## Sn(IO3)4 in P-1, interstitial Sn
r2SCAN+rVV10 with HSE06 band edges results
remark: further charges may be stable
full width at half maximum of the emission band at 300 K for hole capture at charge +3: 0.61 eV

## beta-V2O5 in P21/m, N on O's site, site 2e at 0.44 0.25 0.32
r2SCAN+rVV10 with HSE06 band edges results
full width at half maximum of the emission band at 300 K for electron capture at charge 0: 0.60 eV

## hexagonal Tb₃WO₉B in P6₃, no. 173, tungsten antisite on the terbium site (WTb)
r2SCAN with HSE06 band edges results
full width at half maximum of the emission band at 300 K for hole capture at charge +2: 0.71 eV

## Ba2TmNbO6 in Fm-3m, Mg on Tm's site
r2SCAN with HSE06 band edges results
remark: further charges may be stable
full width at half maximum of the emission band at 300 K for electron capture at charge 0: 0.67 eV

## Ca2TiO4 in Pnma, interstitial Ti
r2SCAN with HSE06 band edges results
remark: further charges may be stable
full width at half maximum of the emission band at 300 K for electron capture at charge +4: 0.67 eV

## cubic ordered Mg₀.₇₅Zn₀.₂₅O in P4̄3m, no. 215, cobalt dopant on a magnesium site (CoMg)
r2SCAN with HSE06 band edges results
remark: further charges may be stable
full width at half maximum of the emission band at 300 K for hole capture at charge 0: 0.59 eV

## monoclinic zinc vanadium oxide Zn₄V₂O₉ in P2₁, no. 4, vanadium antisite on the zinc site, site 2a at 0.28 0.7 0.39
r2SCAN with HSE06 band edges results
full width at half maximum of the emission band at 300 K for hole capture at charge +2: 0.68 eV

## tetragonal BiSrS₂F in P4/nmm, no. 129, sulfur antisite on the fluorine site (SF)
r2SCAN+rVV10 with HSE06 band edges results
remark: By its imaginary polar vibration the perfect crystal would distort at 0 K, and these numbers are for the undistorted form
full width at half maximum of the emission band at 300 K for hole capture at charge -1: 0.42 eV

## monoclinic tungstia in P2₁/c, no. 14, antimony dopant on a tungsten site (SbW), site 4e at 0.03 0.03 0.28
r2SCAN with HSE06 band edges results
full width at half maximum of the emission band at 300 K for electron capture at charge 0: 0.66 eV

## trigonal ordered Ge₀.₂₅Si₀.₇₅O₂ in P3₂21, no. 154, interstitial hydrogen (Hᵢ)
r2SCAN with HSE06 band edges results
full width at half maximum of the emission band at 300 K for hole capture at charge 0: 1.00 eV

## orthorhombic barium metatitanate (BaTiO₃) in Amm2, no. 38, manganese dopant on a titanium site (MnTi)
r2SCAN with HSE06 band edges results
remark: By its imaginary polar vibration the perfect crystal would distort at 0 K, and these numbers are for the undistorted form
full width at half maximum of the emission band at 300 K for hole capture at charge -1: 0.69 eV

## rhombohedral barium hydride nitride (Ba₂NH) in R3̄m, no. 166, interstitial nitrogen (Nᵢ)
r2SCAN with HSE06 band edges results
remark: further charges may be stable
full width at half maximum of the emission band at 300 K for hole capture at charge -1: 0.47 eV

## tetragonal ordered Sr₀.₈Ca₀.₂O in I4/m, no. 87, nitrogen dopant on an oxygen site (NO), site 2b at 0 0 0.5
r2SCAN with HSE06 band edges results
full width at half maximum of the emission band at 300 K for hole capture at charge -1: 0.56 eV

## Zr3O3N2 in Cm, V on Zr's site, site 2a at 0.67 0 0.19
r2SCAN with HSE06 band edges results
remark: further charges may be stable
full width at half maximum of the emission band at 300 K for hole capture at charge 0: 0.58 eV

## orthorhombic strontium rhodium tantalum oxide Sr₄RhTaO₈ in Cmmm, no. 65, tungsten dopant on a tantalum site (WTa)
r2SCAN with HSE06 band edges results
full width at half maximum of the emission band at 300 K for hole capture at charge 0: 0.55 eV

## ferroelectric orthorhombic hafnium(IV) oxide, tungsten dopant on a hafnium site (WHf)
r2SCAN with HSE06 band edges results
remark: further charges may be stable
full width at half maximum of the emission band at 300 K for hole capture at charge +1: 0.64 eV

## monoclinic rubidium sodium rhenium oxide Rb₂Na₃ReO₆ in C2/m, no. 12, interstitial rubidium (Rbᵢ)
r2SCAN with HSE06 band edges results
remark: further charges may be stable
full width at half maximum of the emission band at 300 K for hole capture at charge 0: 0.59 eV

## alpha-silver gallate, gallium antisite on the silver site (GaAg)
r2SCAN with HSE06 band edges results
remark: further charges may be stable
full width at half maximum of the emission band at 300 K for electron capture at charge +2: 0.45 eV

## B1 baria, carbon dopant on an oxygen site (CO)
r2SCAN with HSE06 band edges results
remark: further charges may be stable
full width at half maximum of the emission band at 300 K for hole capture at charge +2: 0.71 eV

## SrBi6O4(PO4)4 in P-1, V on Bi's site, site 2i at 0.33 0.13 0.51
r2SCAN with HSE06 band edges results
full width at half maximum of the emission band at 300 K for hole capture at charge 0: 0.72 eV

## BaAl(BO3)F2 in P-62c, V on Al's site
r2SCAN with HSE06 band edges results
full width at half maximum of the emission band at 300 K for electron capture at charge +1: 0.87 eV

## rock-salt aluminium nitride, aluminum antisite on the nitrogen site (AlN)
r2SCAN with HSE06 band edges results
remark: further charges may be stable
full width at half maximum of the emission band at 300 K for electron capture at charge +2: 0.67 eV

## zinc-blende InP in F-43m, P on In's site
HSE06 results
full width at half maximum of the emission band at 300 K for hole capture at charge +1: 0.32 eV

## cubic strontium zirconium oxide Sr₆ZrO₈ in Fm3̄m, no. 225, vanadium dopant on a zirconium site
r2SCAN with HSE06 band edges results
full width at half maximum of the emission band at 300 K for hole capture at charge 0: 0.64 eV

## CH10AlFN2O6P2 in Cmcm, Si on Al's site
r2SCAN+rVV10 with HSE06 band edges results
full width at half maximum of the emission band at 300 K for hole capture at charge 0: 1.30 eV

## Li5ReO6 in C2/m, N on O's site, site 4i at 0.27 0 0.73
r2SCAN with HSE06 band edges results
full width at half maximum of the emission band at 300 K for electron capture at charge 0: 0.68 eV

## orthorhombic hafnium tin oxide HfSnO₄ in Cmmm, no. 65, manganese dopant on a hafnium site (MnHf)
r2SCAN with HSE06 band edges results
remark: further charges may be stable
full width at half maximum of the emission band at 300 K for hole capture at charge -1: 0.63 eV

## α-aluminum(III) oxide in R3̄c, no. 167, hafnium dopant on an aluminum site (HfAl)
r2SCAN with HSE06 band edges results
full width at half maximum of the emission band at 300 K for hole capture at charge 0: 0.77 eV

## β-Li3TaO4 in C2/c, C on O's site, site 8f at 0.17 0.38 0.86
r2SCAN with HSE06 band edges results
full width at half maximum of the emission band at 300 K for hole capture at charge -2: 0.72 eV

## natrotantite (Ta₄Na₂O₁₁), tungsten dopant on a tantalum site (WTa), site 6b at 0 0 0
r2SCAN with HSE06 band edges results
full width at half maximum of the emission band at 300 K for hole capture at charge 0: 0.68 eV

## orthorhombic magnesium diselenite (MgSe₂O₅) in Pbcn, no. 60, vanadium dopant on a magnesium site
r2SCAN with HSE06 band edges results
full width at half maximum of the emission band at 300 K for hole capture at charge 0: 0.63 eV

## orthorhombic strontium lanthanum gallium oxide Sr₂LaGaO₅ in Fmmm, no. 69, vanadium dopant on a gallium site
r2SCAN with HSE06 band edges results
full width at half maximum of the emission band at 300 K for hole capture at charge +1: 0.73 eV